First-principles data

Pm4O5Se in P-3m1, #164 by an optimally tuned hybrid (PBE-based) (remark: 4f levels left out) -> calculated difference between the minimum direct gap and the fundamental gap with the optimally tuned hybrid functional 0.36 eV, tuned short-range Hartree–Fock exchange fraction 36.1 %, spread of the Wannier function used for tuning 2.59 Å²
KBaNbS4 in Pnma, #62 by an optimally tuned hybrid (PBE-based, with a spin-orbit correction) -> calculated difference between the minimum direct gap and the fundamental gap with the optimally tuned hybrid functional 0.00 eV
AlGeSe in R-3m, #166 by an optimally tuned hybrid (PBE-based, with a spin-orbit correction) -> calculated difference between the minimum direct gap and the fundamental gap with the optimally tuned hybrid functional 0.05 eV
NbBO4 in I41/amd, #141 by an optimally tuned hybrid (PBE-based, with a spin-orbit correction) -> calculated difference between the minimum direct gap and the fundamental gap with the optimally tuned hybrid functional 0.03 eV
ZnGa2GeAsP3 in Cm, #8 by an optimally tuned hybrid (PBE-based, with a spin-orbit correction) -> calculated difference between the minimum direct gap and the fundamental gap with the optimally tuned hybrid functional 0.16 eV
SrCaSi in Pnma, #62 by an optimally tuned hybrid (PBE-based, with a spin-orbit correction) -> calculated difference between the minimum direct gap and the fundamental gap with the optimally tuned hybrid functional 0.02 eV
Ba5Sr3Ca8Si8 in P4mm by an optimally tuned hybrid (PBE-based, with a spin-orbit correction) -> calculated difference between the minimum direct gap and the fundamental gap with the optimally tuned hybrid functional 0.00 eV
W3TeS5 in Cmc21, #36 by an optimally tuned hybrid (PBE-based, with a spin-orbit correction) -> calculated difference between the minimum direct gap and the fundamental gap with the optimally tuned hybrid functional 0.33 eV